compound  symmetry  functional  result
B<sub>8</sub>Na<sub>4</sub>Ta<sub>3</sub>  P-3m1  DFT-r2SCAN  mass density 6.02 g/cm^3; energy of cohesion 5.59 eV/atom; density of states at the Fermi energy 0.231 per eV per atom
B<sub>6</sub>CLi  Amm2  r²SCAN+rVV10  mass density 2.35 g/cm^3; E<sub>compound</sub> − E<sub>competing</sub> phases -39 meV/atom; energy of cohesion 6.17 eV/atom
N<sub>5</sub>Sr<sub>4</sub>Zr<sub>3</sub>  R-3m  DFT-r2SCAN  mass density 5.28 g/cm^3; E<sub>compound</sub> − E<sub>competing</sub> phases 124 meV/atom; energy of cohesion 5.26 eV/atom; density of states at the Fermi energy 0.37 per eV per atom
Al<sub>2</sub>Cr<sub>2</sub>Se<sub>5</sub>  R-3m  r²SCAN+rVV10  mass density 4.57 g/cm^3; E<sub>compound</sub> − E<sub>competing</sub> phases 43 meV/atom; energy of cohesion 4.01 eV/atom; density of states at the Fermi energy 0.20 per eV per atom